complexation reaction [SiF(OH)₃] + HF → [SiF₂(OH)₂(H₂O)] in water by PBE0-D3(BJ)/SMD//B3LYP-D4 with 12 explicit outer waters (remark: not checked against measurements, and ωB97M-V/SMD's mean absolute error on binding constants is 1.8 log units) -> log K at 25 °C -1.8